Simulation summary

Ga5Al7 [C2/m] by r2SCAN → electronic DOS in a window of about ±0.4 eV centered on the Fermi energy 0.402 states/eV per atom
BiRu3O6 [R3, No. 146] by PBEsol → electronic DOS in a window of about ±0.4 eV centered on the Fermi energy 0.645 states/eV per atom
PtCuAl6 [Pmmm] by LDA (remark: doubtful) → electronic DOS in a window of about ±0.4 eV centered on the Fermi energy 0.371 states/eV per atom
Ta2Pt9Ag [P4/mmm, No. 123] by r2SCAN → electronic DOS in a window of about ±0.4 eV centered on the Fermi energy 0.400 states/eV per atom